Computed values

## HfZrTa2Ge2 in No. 107
optB86b-vdW results
volume: 18.3 A^3/atom